Calculated properties

With DFT (PBE), we obtain for La2NiSnO6 in P2_1/c a smallest first-neighbour distance of oxygen of 2.091 Å and a distance from oxygen to the furthest atom in its first coordination sphere of 2.121 Å.

Calculations on Ba2LaNbO6 in C2/m with DFT (PBEsol) yield a smallest first-neighbour distance of oxygen of 1.997 Å and a distance from oxygen to the furthest atom in its first coordination sphere of 1.997 Å.

With DFT (PBEsol), we obtain for ferroelectric LiTaO3 in R3c (+2.4% biaxial strain in the (11-20) plane) (remark: doubtful) a smallest first-neighbour distance of oxygen of 1.895 Å.

Calculations on monoclinic WO3 in P2_1/c with DFT (PBEsol) yield a smallest first-neighbour distance of oxygen of 1.790 Å and a distance from oxygen to the furthest atom in its first coordination sphere of 2.025 Å.

With DFT (PBEsol), we obtain for ScCu2InO4 in C2/m a smallest first-neighbour distance of oxygen of 1.812 Å and a distance from oxygen to the furthest atom in its first coordination sphere of 1.819 Å.

Calculations on 2H-CuInO2 in P63/mmc (-3.6% biaxial strain in the (0001) plane) with DFT (PBEsol) (remark: doubtful) yield a smallest first-neighbour distance of oxygen of 1.843 Å and a distance from oxygen to the furthest atom in its first coordination sphere of 1.843 Å.

With DFT (PBEsol), we obtain for ScAlO3 in C2/m a smallest first-neighbour distance of oxygen of 1.765 Å and a distance from oxygen to the furthest atom in its first coordination sphere of 1.796 Å.

With DFT (PBE), we obtain for HfZrO4 in Pc a smallest first-neighbour distance of oxygen of 2.050 Å and a distance from oxygen to the furthest atom in its first coordination sphere of 2.286 Å.

With r2SCAN meta-GGA, we obtain for CsLuC2O6 in C2/c a smallest first-neighbour distance of oxygen of 1.286 Å and a distance from oxygen to the furthest atom in its first coordination sphere of 1.290 Å.

Calculations on a 2D form of NbOBrI (+1.5% biaxial strain in its plane) with DFT (PBE) (remark: doubtful) yield a smallest first-neighbour distance of oxygen of 1.798 Å and a distance from oxygen to the furthest atom in its first coordination sphere of 2.194 Å.

With DFT-LDA, we obtain for CrPdOSe in Pm a smallest first-neighbour distance of oxygen of 1.934 Å and a distance from oxygen to the furthest atom in its first coordination sphere of 2.031 Å.

With DFT (PBEsol), we obtain for MgTiO3 in C2/m a smallest first-neighbour distance of oxygen of 1.750 Å and a distance from oxygen to the furthest atom in its first coordination sphere of 2.266 Å.

With DFT (PBEsol), we obtain for Mg5ZnO6 in C2/m a smallest first-neighbour distance of oxygen of 2.091 Å and a distance from oxygen to the furthest atom in its first coordination sphere of 2.133 Å.

Calculations on Ge4N4OS in Cm with DFT-LDA yield a smallest first-neighbour distance of oxygen of 1.758 Å and a distance from oxygen to the furthest atom in its first coordination sphere of 1.758 Å.

Calculations on In2GeSiO7 in Cm with r2SCAN meta-GGA yield a smallest first-neighbour distance of oxygen of 1.607 Å and a distance from oxygen to the furthest atom in its first coordination sphere of 1.752 Å.

Calculations on KCrO2 in C2/m with DFT (PBEsol) yield a smallest first-neighbour distance of oxygen of 2.021 Å and a distance from oxygen to the furthest atom in its first coordination sphere of 2.021 Å.

With DFT (PBEsol), we obtain for CdZn2O3 in Cm a smallest first-neighbour distance of oxygen of 1.932 Å and a distance from oxygen to the furthest atom in its first coordination sphere of 2.173 Å.

Calculations on YScTaNbO8 in P2 with r2SCAN meta-GGA yield a smallest first-neighbour distance of oxygen of 1.870 Å and a distance from oxygen to the furthest atom in its first coordination sphere of 2.478 Å.

With DFT (PBEsol), we obtain for Y2TaNbO8 in C2 a smallest first-neighbour distance of oxygen of 1.851 Å and a distance from oxygen to the furthest atom in its first coordination sphere of 1.945 Å.

Calculations on Ti2HfO5 in Cm with DFT (PBEsol) yield a smallest first-neighbour distance of oxygen of 1.842 Å and a distance from oxygen to the furthest atom in its first coordination sphere of 2.231 Å.

Calculations on LiNbO3 in C2/m with DFT (PBEsol) yield a smallest first-neighbour distance of oxygen of 1.943 Å and a distance from oxygen to the furthest atom in its first coordination sphere of 2.074 Å.

Calculations on a 2D form of HAlO2 (-1.2% uniaxial strain in its plane, at right angles to a shortest lattice vector) with DFT (PBEsol) (remark: doubtful) yield a smallest first-neighbour distance of oxygen of 0.975 Å.

With DFT (PBEsol), we obtain for WTi3O8 in P2/m a smallest first-neighbour distance of oxygen of 1.908 Å and a distance from oxygen to the furthest atom in its first coordination sphere of 2.020 Å.

Calculations on LuScTa2O8 in C2 with DFT (PBE) yield a smallest first-neighbour distance of oxygen of 1.879 Å and a distance from oxygen to the furthest atom in its first coordination sphere of 1.966 Å.